Calculated properties

Within DFT-PBEsol, a neutral vacancy on the O sublattice (next to 6 Mg) in ordered Mg0.75Zn0.25O [Pm-3m] (32-atom simulation cell, with respect to the elemental phases) is found to have a formation energy E_f of 6.87 eV.
Neutral antisite Ag on the In sublattice in 3R-InAgO2 (28-atom simulation cell, with respect to the elemental phases) was studied in PET-OMat-S (machine-learned potential), where its formation energy E_f equals 4.41 eV.
A neutral vacancy on the Mo sublattice (site 2 of 3) in Mo3TiCN3 [P3m1] (32-atom simulation cell, with respect to the elemental phases) was studied in DFT-PBEsol, where its formation energy E_f equals 4.78 eV.
A neutral vacancy on the Hg sublattice in HgLiNa [P-6m2] (36-atom simulation cell, with respect to the elemental phases) was studied in PET-OMat-S (machine-learned potential), where its formation energy E_f equals 1.01 eV.
Within DFT-PBE, a neutral vacancy on the Ru sublattice in RuBiO3 [R3c] (30-atom simulation cell, with respect to the elemental phases) (remark: doubtful: it includes the strain energy of another functional's geometry) is found to have a formation energy E_f of -0.36 eV.
Neutral interstitial Cu in NaCl-type SnSe (32-atom simulation cell, with respect to the elemental phases) was studied in MACE-MPA-0 (machine-learned potential), where its formation energy E_f equals 0.82 eV.
Neutral interstitial C in CsCl-type GaIr (Ir-rich limit, 32-atom supercell) was studied in DFT-PBE (remark: doubtful: it includes the strain energy of another functional's geometry), where its formation energy E_f equals 5.13 eV.
Within DFT-PBE, neutral antisite Ni on the Si sublattice (10-fold site) in NiTiSi4 [R-3m] (24-atom simulation cell, with respect to the elemental phases) is found to have a formation energy E_f of -0.34 eV.
Within MACE-MPA-0 (machine-learned potential), a neutral vacancy on the S sublattice (next to 3 Ta) in TaWS4 [P-6m2] (24-atom simulation cell, with respect to the elemental phases) (remark: doubtful: it includes the strain energy of another functional's geometry) is found to have a formation energy E_f of 2.25 eV.
Within DFT-PBEsol, a neutral Si vacancy in Ge5Si [Cm] (under +1% of biaxial strain in the (001) plane, 30-atom cell, Si-rich) (remark: doubtful) is found to have a formation energy E_f of 2.35 eV.
Within PET-OMat-S (machine-learned potential), neutral antisite Te on the Sn sublattice (3-fold site) in Sn2GeSTe2 [P3m1] (24-atom simulation cell, with respect to the elemental phases) is found to have a formation energy E_f of 1.28 eV.
A neutral vacancy on the Sc sublattice in GaScIn2O6 [R3] (40-atom simulation cell, with respect to the elemental phases) was studied in DFT-PBEsol, where its formation energy E_f equals 13.32 eV.
A neutral O vacancy (site 3 of 4) in Be5O4S [R3m] (40-atom cell, from the pure elements) was studied in DFT (LDA) (remark: doubtful: it includes the strain energy of another functional's geometry), where its formation energy E_f equals 8.08 eV.
A neutral vacancy on the Lu sublattice in Cu5Lu [I-4m2] (biaxially strained by -2% in the (001) plane, supercell of 24 atoms, copper-rich) was studied in BLYP (remark: doubtful: it includes the strain energy of another functional's geometry), where its formation energy E_f equals 1.30 eV.
A neutral vacancy on the S sublattice (site 4 of 4) in NbW2VS8 [Pmm2] (24-atom simulation cell, with respect to the elemental phases) was studied in PET-OMat-S (machine-learned potential) (remark: doubtful: it includes the strain energy of another functional's geometry), where its formation energy E_f equals 1.64 eV.
Within DFT-PBEsol, a neutral O interstitial in Ti3WSi8 [C2] (36-atom cell, from the pure elements) is found to have a formation energy E_f of -0.69 eV.
A neutral Nb self-interstitial in Al2NbTi3C2 [P3m1] (32-atom simulation cell, with respect to the elemental phases) was studied in DFT-PBEsol (remark: doubtful: it includes the strain energy of another functional's geometry), where its formation energy E_f equals 3.62 eV.
Within RPBE, neutral antisite Bi on the Zr sublattice in half-Heusler BiCoZr (48-atom simulation cell, with respect to the elemental phases) (remark: doubtful: it includes the strain energy of another functional's geometry) is found to have a formation energy E_f of 3.06 eV.
Neutral antisite Hf on the Ti sublattice (site 1 of 2) in ordered Hf0.25Zr0.25Ti0.5O2 [P2] (24-atom simulation cell, with respect to the elemental phases) was studied in DFT-PBEsol, where its formation energy E_f equals -0.76 eV.
Neutral interstitial Cu in SnSi2 [C2/m] (Sn-rich limit, 36-atom supercell) was studied in RPBE (remark: doubtful: it includes the strain energy of another functional's geometry), where its formation energy E_f equals 1.36 eV.
Within PBE+D3(BJ), a neutral vacancy on the Al sublattice (next to 4 As) in Al3As2Sb [I-4m2] (54-atom simulation cell, with respect to the elemental phases) (remark: doubtful: it includes the strain energy of another functional's geometry) is found to have a formation energy E_f of 3.54 eV.
Within DFT (LDA), a neutral vacancy on the Te sublattice in Sb2Se2Te [R3m] ((0001) biaxial strain ε = +2%, 35-atom cell, relative to the pure elements) (remark: doubtful: it includes the strain energy of another functional's geometry) is found to have a formation energy E_f of 1.75 eV.
Within MACE-MPA-0 (machine-learned potential), a neutral Te interstitial in Pb2SeTe [R-3m] (28-atom cell, from the pure elements) is found to have a formation energy E_f of 1.71 eV.
A neutral Ag self-interstitial in rock-salt AgCl (Ag-rich limit, 32-atom supercell) was studied in DFT (LDA), where its formation energy E_f equals 1.07 eV.